Within HSE12s, a neutral Ti-on-S antisite defect (Ti_{S}) (4-fold site) in a sheet of TiS3 (simulation box of 32 atoms) (remark: doubtful) is found to have a valence band maximum below the vacuum level of 6.55 eV.